* reaction Hf(CH3O)(MeCp)2* → Hf(MeCp)2* + CH3O* on Hf/N-terminated HfN(100): rev-vdW-DF2 (remark: this method puts whole depositions too far uphill) energy change of the surface reaction, each species adsorbed on its own 0.34 eV
* reaction TiCpCl2* → TiCl2* + (Cp)* on Si-terminated TiSi(210) (axes b < c < a): rev-vdW-DF2 (remark: this method puts whole depositions too far uphill) energy change of the surface reaction, each species adsorbed on its own 0.59 eV